- ordered Rb0.5K0.5C in #62: PBEsol formation energy per atom 0.32 eV atom⁻¹
- Cu7PtAu in #44: PBEsol formation energy per atom -0.05 eV atom⁻¹